We ran DFT (r2SCAN) on interstitial Si in Ti (P63/mmc) and found that its magnetic moment of Si is 0.0 μB, its relaxation volume is 18.3 Å³ and its shortest Si-Ti distance is 2.34 Å.